Simulation summary

r²SCAN gives BaCO3 (barium carbonate) (space group C2/c, monoclinic) an avg. on-site spring constant k of Ba of 98 N/m, an avg. on-site spring constant k of C of 877 N/m and an avg. on-site spring constant k of O of 367 N/m.

r²SCAN gives D8₈ Mn5Si3 an avg. on-site spring constant k of Mn of 167 N/m and an avg. on-site spring constant k of Si of 184 N/m.

r²SCAN gives Sr2CuTeO6 (space group I4/m) an avg. on-site spring constant k of Sr of 104 N/m, an avg. on-site spring constant k of Cu of 181 N/m, an avg. on-site spring constant k of Te of 722 N/m and an avg. on-site spring constant k of O of 188 N/m.

r2SCAN+U gives V2OF5 (space group P1) an avg. on-site spring constant k of V of 421 N/m, an avg. on-site spring constant k of O of 238 N/m and an avg. on-site spring constant k of F of 127 N/m.

r²SCAN gives Ti3Se (space group Cmcm) an avg. on-site spring constant k of Ti of 144 N/m and an avg. on-site spring constant k of Se of 200 N/m.

r2SCAN+U predicts that ErMn2O5 (space group Pbam) has an avg. on-site spring constant k of Er of 209 N/m, an avg. on-site spring constant k of Mn of 418 N/m and an avg. on-site spring constant k of O of 228 N/m.

r2SCAN+U predicts that MoSc3O6 (space group R-3, rhombohedral) has an avg. on-site spring constant k of Sc of 248 N/m, an avg. on-site spring constant k of Mo of 400 N/m and an avg. on-site spring constant k of O of 197 N/m.

r2SCAN+rVV10 predicts that YI3 (yttrium iodide) (space group R-3, rhombohedral) has an avg. on-site spring constant k of Y of 114 N/m and an avg. on-site spring constant k of I of 56 N/m.

r²SCAN predicts that Ru2CaP2 (space group I4/mmm, tetragonal) has an avg. on-site spring constant k of Ca of 75 N/m, an avg. on-site spring constant k of Ru of 273 N/m and an avg. on-site spring constant k of P of 201 N/m.

r²SCAN gives orthorhombic nickel germanide (space group Pnma, orthorhombic) an avg. on-site spring constant k of Ni of 138 N/m and an avg. on-site spring constant k of Ge of 153 N/m.

r²SCAN predicts that Ce2MnN3 (space group Immm) has an avg. on-site spring constant k of Ce of 199 N/m, an avg. on-site spring constant k of Mn of 268 N/m and an avg. on-site spring constant k of N of 152 N/m.

r²SCAN gives YC2 (yttrium dicarbide) (space group C2/m, monoclinic) an avg. on-site spring constant k of Y of 173 N/m and an avg. on-site spring constant k of C of 405 N/m.